First-principles data

Formula & Case & Method & Remark & Result \\
\hline
heavily silicon-doped InAs (F-43m, 1.1×10²¹ dopant atoms/cm³ on 6.25% of the indium sites) & periodically repeated neutral impurity, at the pure host's r2SCAN+rVV10 lattice constants, SOC not included & HSE06 on r2SCAN geometries & not checked against measurements & dopant scattering potential for electrons (rms matrix element times cell volume, between states 1.03 Å⁻¹ apart and 1.19 eV from the band edge) 62 eV Å³ \\
glassy In$_2$O$_3$ & O atom (bonded to 3 In; 3.48 Å from the defect) at an O vacancy holding one H (charge +1; as H on metal; the missing O was bonded to 3 In; nearest metals In at 2.1 Å, In at 2.3 Å, In at 3.1 Å, In at 3.7 Å and In at 3.9 Å) & DFT (r2SCAN) & such values missed their lab check; a learned potential made the glass; includes a lasting rearrangement of the glass & quadrupole coupling C_Q of ¹⁷O -4.93 MHz; field-gradient asymmetry η 0.69 \\